Simulation summary

## low-cristobalite SiO₂(101) with 4.9 NH₂ per square nanometre, etch step (*O)3Si(NH2) + H2O(g) → (*O)2Si(NH2)(OH) + *OH (H2O breaking the Si-O back bond), supercell cross-section 1.63 nm²
r²SCAN+rVV10 results
remark: this method missed its lab check on barriers; the surface is metastable, as it has a lower form
ΔE‡ relative to the adsorbed reactants: 1.67 eV
ETS (relative to separated reactants): 1.12 eV
energy barrier for the reverse reaction: 1.27 eV

## fluorinated m-HfO₂(1̄11) with 18.3 F/nm², ligand transfer F* + SiFCl3 → Cl* + SiF2Cl2, which hands Cl to a top Hf atom (originally bonded to 5 F and 3 O), 1.31 nm^2 surface supercell
HSE06-D3(BJ)//r²SCAN+rVV10 results
remark: r2SCAN+rVV10 missed its lab check on barriers; the barrier may be largely the molecule's release from another site; the starting site has a lower form; the surface is metastable, as it has a lower form
intrinsic barrier from the adsorbed state: 1.16 eV
ETS relative to the separated reactants: 0.51 eV
reverse activation barrier relative to the adsorbed products: 0.72 eV